Calculated properties

α-cristobalite SiO2(101) with 4.9 single silanols per nm², C atom (in C4H12NSi; bonded to 2 H, N and C; one of 2 alike) of the adsorbed product of the step O-H* + SiH2(NEt2)2 → O-SiH2(NEt2)* + HNEt2, coverage 0.61 per nm² / r²SCAN ΔSCF on r²SCAN+rVV10 geometries (remark: its lab check passed, but had no case like this; the product may have lower forms) / C 1s XPS binding energy referred to the vacuum level of the surface before adsorption and calibrated to a single measured peak 291.27 eV
aminated (001) surface of monoclinic HfO2 with 3.8 bridging NH2 and 3.8 bridging OH groups per nm², C atom (in C2H3O2; bonded to 3 H and C) of reacted acetic acid (split into C2H3O2 (on Hf) and H (on N)), areal coverage of 0.95 per square nanometer / PBEsol ΔSCF on r²SCAN+rVV10 geometries (remark: its lab check passed, but had no case like this; the surface is metastable, as it has a lower form; other products may be lower) / C 1s XPS binding energy referred to the vacuum level of the surface before adsorption and calibrated to a single measured peak 289.61 eV
Si(110), with one H on each top Si atom, C atom (in C5H9O2; bonded to 3 H and C; one of 2 alike) of reacted acetylacetone (enol) (turned into C5H9O2 (with H from the slab, on Si)), coverage 0.80 per nm² / r²SCAN ΔSCF on r²SCAN+rVV10 geometries (remark: other products may be lower) / C 1s XPS binding energy referred to the vacuum level of the surface before adsorption and calibrated to a single measured peak 289.50 eV
bare Ru(0001) slab, C atom (in C4CrO4; bonded to O and Cr, and to Ru of the surface) of reacted Cr(CO)6 (split into C4CrO4 (on Ru) and 2 × CO (on Ru)), areal coverage of 0.99 per square nanometer / r²SCAN ΔSCF on r²SCAN+rVV10 geometries (remark: its lab check passed, but had no case like this; other products may be lower) / Fermi-referenced C 1s XPS binding energy calibrated to a single measured peak 285.04 eV
Mo(110) surface with a 1/2 ML (2×1) oxygen overlayer in threefold sites, C atom (in CH3; bonded to 3 H, and to 3 Mo of the surface) of reacted AlMe2(OiPr) (split into C4H10AlO (on Mo and O) and CH3 (on Mo)), areal coverage of 0.89 per square nanometer / r²SCAN ΔSCF on r²SCAN+rVV10 geometries (remark: its lab check passed, but had no case like this; other products may be lower) / Fermi-referenced C 1s XPS binding energy calibrated to a single measured peak 283.82 eV
clean α-Al2O3(0001), C atom (bonded to 3 H and O) of intact adsorbed MeOH, areal coverage of 0.73 per square nanometer / PBEsol ΔSCF on r²SCAN+rVV10 geometries / C 1s XPS binding energy referred to the vacuum level of the surface before adsorption and calibrated to a single measured peak 292.64 eV
bare RuAl(110), C atom (bonded to 2 H, O and C; one of 4 alike) of intact adsorbed Si(OEt)4, coverage 1.00 per nm² / PBEsol ΔSCF on r²SCAN+rVV10 geometries (remark: its lab check passed, but had no case like this; at best metastable, as a reacted form is lower) / Fermi-referenced C 1s XPS binding energy calibrated to a single measured peak 286.07 eV